When Fe2RhCo in P4/mmm is calculated with PW91, the mean density of states in a window of roughly ±0.2 eV centred on EF is 0.887 states/eV per atom, the average vF is 2.779 10⁵ m/s, the spin polarization around the Fermi energy is -65.56 % and the largest local magnetic moment (spin contribution) is 2.876 μ_B.
When CSi7 in Amm2 (+1% uniaxial strain along [010]) is calculated with DFT (PBE), the mean density of states in a window of roughly ±0.2 eV centred on EF is 0.096 states/eV per atom.
We ran DFT (PBE) on a freestanding sheet of CoSb₂Se₄ and found that its mean density of states in a window of roughly ±0.2 eV centred on EF is 0.394 states/eV per atom and its largest local magnetic moment (spin contribution) is 0.904 μ_B.
When monoclinic LaScTiBiO₆ in Pm is calculated with rSCAN (remark: doubtful), the mean density of states in a window of roughly ±0.2 eV centred on EF is 0.037 states/eV per atom.